Calculated properties

Calculations on the gas-phase reaction InMe2(SiH3) → InMe2 + SiH3 with PBE0-D3(BJ) (remark: not checked against measurements) yield an enthalpy of bond dissociation at 298 K of 253.5 kJ/mol and a reaction entropy ΔS<sub>r</sub> (298 K, 1 bar) of 139 J/(mol K).

Calculations on the band of the Al-O stretch of OH bonded to two Al and Hf (mixed with the motion of the slab's own bonds; skeletal bend at Al bonded to six O; one mode per cell) at the reacting site before the step O-HfCl3* + H2O → O-HfCl2(OH)* + HCl (earlier: HfCl4 binds at O-H and loses Cl as HCl) on hydroxylated alpha-Al<sub>2</sub>O<sub>3</sub> (0001) carrying 15.3 × 10¹⁴ bridging OH/cm² (slab model with a cell area of 1.4 nm²) with rev-vdW-DF2 (remark: such values missed their lab check in r2SCAN+rVV10; less sure, as it couples to atoms that were held) yield a harmonic normal-mode frequency of 615 cm-1.

Calculations on an O atom (bonded to 2 In and 2 Zn; 3.39 Å from the defect) at an O vacancy holding two H (charge +2; as one H on metal and a hydroxyl; the missing O was bonded to 1 In and 3 Zn; nearest metals Zn at 1.9 Å, Zn at 1.9 Å, In at 2.4 Å, Zn at 2.5 Å and Zn at 3.0 Å) in amorphous In-Zn-O with In:Zn = 1:3 with r2SCAN (remark: not checked against measurements; a learned potential made the glass; without the cell's charged background, about 0.2 eV higher per unit of positive charge; with the core hole its sign may differ) yield an initial-state O 1s core-level binding energy shift relative to the O average in the defect-free film of 0.57 eV and an initial-state ΔBE(O 1s) vs. the same atom without the defect of -0.02 eV.

With r²SCAN+rVV10, we obtain for a slab model of the orthorhombic Pca21 ZrO<sub>2</sub> (101) surface (free-standing, 8 cation layers) (c is the polar axis, O adatoms bound as peroxide, 3 per 37 Å² on each surface) (remark: not checked against measurements) an effective coordination number (ECoN) of cation layer 1 from the positive polar face of 6.6, an effective coordination number (ECoN) of cation layer 2 from the positive polar face of 7.1, an effective coordination number (ECoN) of cation layer 3 from the positive polar face of 6.4, an effective coordination number (ECoN) of cation layer 4 from the positive polar face of 6.1, an effective coordination number (ECoN) of cation layer 5 from the positive polar face of 6.3 and an effective coordination number (ECoN) of cation layer 6 from the positive polar face of 6.7.